Simulation summary

r²SCAN+rVV10, against HSE06's band edges gives Bi on Se's site in SiSe2 (space group P21/c) a donor depth below Ec of 2.15 eV, an acceptor charge transition level referenced to the VBM of 2.19 eV, an ionisation energy of the defect's deepest level with respect to the closer band edge of 1.09 eV, a defect emission peak energy of 1.98 eV and a classical capture barrier of 4.82 eV. a hydrogen-like model (on r²SCAN+rVV10's band mass) gives a Cu interstitial in As2Te2Se (space group R-3m) (remark: a hydrogen-like estimate) a donor depth below Ec of 0.00 eV and an ionisation energy of the defect's deepest level with respect to the closer band edge of 0.00 eV. r²SCAN, against HSE06's band edges gives Mg incorporated on the Sc sublattice in barium scandium oxide (Ba5Sc6O14) (space group Cmc21) a donor depth below Ec of 3.87 eV. r²SCAN, against HSE06's band edges predicts that a F interstitial in yttrium aluminum oxide (Y3AlO6) (space group Cmc21) has a donor depth below Ec of 4.64 eV and an acceptor charge transition level referenced to the VBM of 1.43 eV. r²SCAN, against HSE06's band edges predicts that Pd incorporated on the Sn sublattice in ordered CdSn0.5Si0.5P2 (space group I-4) has a donor depth below Ec of 1.45 eV, an acceptor charge transition level referenced to the VBM of 0.82 eV and an ionisation energy of the defect's deepest level with respect to the closer band edge of 0.82 eV. r²SCAN+rVV10, against HSE06's band edges predicts that a C interstitial in ordered Mg0.5Cd0.5GeAs2 (space group I-4) has a donor depth below Ec of 0.54 eV, an acceptor charge transition level referenced to the VBM of 0.67 eV and an ionisation energy of the defect's deepest level with respect to the closer band edge of 0.54 eV. a hydrogen-like model (on r²SCAN's band mass) predicts that interstitial H in In4GeS4 (space group Pa-3) (remark: a hydrogen-like estimate) has a donor depth below Ec of 0.02 eV and an ionisation energy of the defect's deepest level with respect to the closer band edge of 0.02 eV. r²SCAN+rVV10, against HSE06's band edges predicts that interstitial S in InAsSe3 (space group Cmc21) has a donor depth below Ec of 1.05 eV and an ionisation energy of the defect's deepest level with respect to the closer band edge of 0.17 eV. r²SCAN, against HSE06's band edges gives interstitial Br in CaSi2B2O8 (space group Pnma) a donor depth below Ec of 4.65 eV, an acceptor charge transition level referenced to the VBM of 3.02 eV and an ionisation energy of the defect's deepest level with respect to the closer band edge of 3.02 eV. a hydrogen-like model (on r²SCAN+rVV10's band mass) predicts that interstitial Cu in BeGeSb2 (space group I-42d) (remark: a hydrogen-like estimate) has a donor depth below Ec of 0.02 eV and an ionisation energy of the defect's deepest level with respect to the closer band edge of 0.02 eV. r²SCAN, against HSE06's band edges predicts that a P interstitial in ordered CuAlTe0.5S1.5 (space group C2) has a donor depth below Ec of 1.53 eV, an acceptor charge transition level referenced to the VBM of 1.45 eV and an ionisation energy of the defect's deepest level with respect to the closer band edge of 0.93 eV. r²SCAN, against HSE06's band edges predicts that Ni incorporated on the Cu sublattice in copper tantalum vanadium sulfide (Cu6TaVS8) (space group P-4m2) has a donor depth below Ec of 1.68 eV, an ionisation energy of the defect's deepest level with respect to the closer band edge of 0.73 eV, an acceptor charge transition level referenced to the VBM of 1.43 eV, a classical capture barrier of 7.24 eV and an acceptor-related photoluminescence band maximum ħω_max of 1.37 eV.